Calculated properties

orthorhombic AgCu2AsSe4 (Fmm2) was studied in PET-OMat-S (machine-learned potential), where its V/N equals 23.5 Å^3/atom.
cubic Sr2TiAlO6 (Fm-3m) was studied in r²SCAN+rVV10, where its density of electronic states g(E) within roughly 0.4 eV on either side of the Fermi level equals 0.457 states/eV per atom.